Task: estimate the rev-vdW-DF2//r2SCAN+rVV10 result for Mo(CO)6 adsorbed on a full inhibitor layer of HCOOH (bound by HCOOH + OH* → CHO2* + H2O; 4.1 per nm²) on amorphous SiO2 surface bearing 4.1 OH groups per nm² (simulation cell cross-section 1.45 nm²) (remark: not checked against measurements; one patch of a glass that a learned potential made; the slab has a lower form).
Answer: adsorption energy of the intact molecule, negative when bound -0.43 eV